sX-LDA gives the (100) facet of IrAsTe (Pmn21, No. 31) (5.9 Å thick) (remark: doubtful: it includes the strain energy of another functional's geometry) a surface energy of 1.5 J/m2.
r2SCAN meta-GGA predicts that V_Cu^{×} (8-fold site) in Zr2PdNiCu2Ga2 (P-4m2, No. 115) (cell size N_atoms = 32) has a mean outward shift of the defect site's first shell of neighbours of -0.073 Å and a largest shift of a host atom of 0.175 Å.
rev-vdW-DF2 gives a freestanding sheet of SrGe2As2 (R-3m, No. 166) (2L) (remark: doubtful: the gap is so narrow that the bands may be crossed or inverted) a computed smallest direct gap of 0.126 eV.
HSE06 hybrid DFT gives Cd_Al (next to 8 Al, 2 Sc and 2 Ti) in ScTiAl6 (P4/mmm, No. 123) (substitution level 1/24) a substitution energy of 0.5 eV.
rVV10 predicts that CaCdI4 (C2/m, No. 12) has a lowest optical phonon at the zone centre (negative if imaginary) of 37.60 cm⁻¹.
SevenNet-0 (machine-learned potential) gives BaPdIn (P-62m) an energy of formation of -0.6 eV/atom.
vdW-DF3-opt2 gives the (100) facet of VMo5 (Cmmm, No. 65) (8.8 Å thick) (remark: doubtful: it includes the strain energy of another functional's geometry) a surface energy of 3.2 J/m2.
vdW-DF-C09 gives the (110) surface of IrIn3 (Pnma) (13.9 Å film) (remark: doubtful: it includes the strain energy of another functional's geometry) a surface energy of 1.1 J/m2.
DFT (PBEsol) gives Mo_Zr^{×} in ZrNbMo (Imma, No. 74) (supercell size: 36 atoms, reference: pure elements) a defect formation energy of 1.1 eV.
r2SCAN+SOC predicts that Sn substituting for Zn in Cu2ZnSiS4 (Pmn21) (1 in 4) (remark: doubtful: it includes the strain energy of another functional's geometry) has a substitution energy of 2.0 eV.
r2SCAN+D3(BJ) gives Si substituting for N (next to 3 In and 3 Sc) in ScInN2 (C2/c) (1 in 16) (remark: doubtful) a net spin moment of the cell of 0.313 μB and a largest spin moment on one atom of 0.082 μB.
r2SCAN meta-GGA gives V_Al^{×} (next to 8 Al and 4 Cu) in CuAl7 (P1, No. 1) (cell size N_atoms = 32) a density of states within about 0.4 eV of the Fermi level of 0.328 states/eV per atom.
DFT-LDA predicts that Hf2Pt2InSb (I-42d, No. 122) (remark: doubtful: it includes the strain energy of another functional's geometry) has an energy of formation of -0.9 eV/atom.
AM05 gives V_Te^{×} (next to 5 Ag and 1 Sb) in Ag3SbTe4 (C2/m, No. 12) (supercell size: 24 atoms, reference: pure elements) (remark: doubtful: it includes the strain energy of another functional's geometry) a defect formation energy of 1.0 eV.
PBEsol+DMFT predicts that Al_Co (site 3 of 4) in FeCo7 (P-6m2, No. 187) (14.3% Al substitution) has a largest lasting moment of a d shell in the paramagnet of 1.874 μB and a largest instantaneous moment of a d shell of 2.446 μB.
MS-PBEl gives BaIr2BAs (I4mm, No. 107) (remark: doubtful: it includes the strain energy of another functional's geometry) an energy of formation of -0.5 eV/atom.
rev-vdW-DF2 predicts that Sn2Ge5C (P1) has a density of states within about 0.4 eV of the Fermi level of 0.092 states/eV per atom.
BEEF-vdW gives a neutral Ni vacancy (next to 8 Co and 4 Ni) in Co3PdNi3 (I4mm) (35-atom cell) a density of states within about 0.4 eV of the Fermi level of 1.224 states/eV per atom, a spin polarisation near the Fermi level of -69.74 %, a net spin moment of the cell of 35.67 μB and a largest spin moment on one atom of 1.833 μB.
HSE06 hybrid DFT gives Cl substituting for F (2-fold site) in a sheet of PtOF2 (1 in 16) a computed widest gap near the Fermi level of 2.268 eV and a computed gap between filled and empty levels of 2.268 eV.
DFT (PBEsol) predicts that MgTa2Se3S (Pmn21, No. 31) (remark: doubtful: the gap is so narrow that the bands may be inverted) has a mean electron mass of 0.55 m_e.
AM05 predicts that Mg2PdO4 (Cmmm) has a computed widest gap near the Fermi level of 1.665 eV and a computed gap between filled and empty levels of 1.665 eV.
rMS-RPBEl predicts that Hf2Ti2SSe7 (P3m1) (remark: doubtful: it includes the strain energy of another functional's geometry) has an energy of formation of -1.2 eV/atom.
OFR2 gives Mo5Al (C2/m) a volume of 15 Å³/atom.
r2SCAN meta-GGA predicts that a neutral Ni vacancy in CaNi2SiAs (I4mm) (25-atom cell, from the pure elements) has a defect formation energy of 1.1 eV.
DFT (PBEsol) gives Hg4CdSe4Te (Imm2, No. 44) a computed band gap of 0.0 eV.
DFT (PBEsol) predicts that V_Sc^{×} in ScPt3Ga3 (R-3, No. 148) (supercell size: 28 atoms, reference: pure elements) has a defect formation energy of 3.3 eV.
PET-OMAD-S+D3(BJ) (machine-learned potential) predicts that La8P8Se7S (Pm, No. 6) has a shear modulus (Hill average) of 24.92 GPa, a Young's modulus (Hill average) of 64.76 GPa, a highest zone-centre vibration of the computed cell of 406.1 cm⁻¹, an energy of mixing from LaPS and LaPSe in the Pnma structure of 5.245 meV/atom, a Poisson's ratio (Hill average) of 0.300 and a longitudinal speed of sound in a polycrystal of 3.869 km/s.
BEEF-vdW gives CoGaGe (P4/nmm, No. 129) a net moment of 0.2 μB/atom.
DFT (PBEsol) gives V_Ti^{×} (next to 1 F and 5 O) in Pb2Ti4O9F2 (C2/m, No. 12) (supercell size: 34 atoms, reference: pure elements) (remark: doubtful) a defect formation energy of 14.2 eV.
HSE06 hybrid DFT gives the (110) surface of CuGaGe (F-43m) (10.2 Å film) a work function of 4.5 eV.
DFT (PBEsol) gives the (110) facet of Hf4CuZn3 (P4/mmm, No. 123) (6.8 Å thick) (remark: doubtful) a density of states within about 0.2 eV of the Fermi level of 1.015 states/eV per atom.
MACE-MPA-0 (machine-learned potential) gives LaNi2BiSb (P4/nmm, No. 129) a lowest optical phonon at the zone centre (negative if imaginary) of -51.06 cm⁻¹.